When AsBaBiCu (P4/nmm, no. 129) is calculated with r2SCAN+rVV10, the 6p-projected electron count per Bi site in the occupied bands is 3.6, the occupied Bi 6p band center relative to the Fermi level is -2.19 eV, the 4s-projected electron count per As site in the occupied bands is 1.8, the occupied As 4s band center relative to the Fermi level is -10.74 eV, the 4p-projected electron count per As site in the occupied bands is 4.5 and the occupied As 4p band center relative to the Fermi level is -2.64 eV.
When Lu6O12Se (R-3, no. 148) is calculated with DFT (r2SCAN), the ΔE_f is -3.22 eV per atom.
When Hf4MnN2 (Cmcm) is calculated with DFT (r2SCAN), the ρλ along the worst axis is 64.9 ×10⁻¹⁶ Ω m².
When Zr2PtAu3 (P4mm) is calculated with DFT (r2SCAN), the d_NN(Zr–Au) is 2.83 Å, the d_NN(Zr–Pt) is 2.85 Å, the d_NN(Pt–Au) is 2.87 Å and the distance between nearest gold atoms is 2.90 Å.